Computed values

When a Ga atom (bonded to 4 O at 1.84 to 1.87 Å) in amorphous InGaZnO4 of low density (5.53 g/cm³) (defect-free, quenched sample 2) is calculated with HSE06 on r2SCAN geometries (remark: such values missed their lab check; a learned potential made the glass), the quadrupole interaction constant C_Q of the ⁷¹Ga nucleus is -10.5 MHz.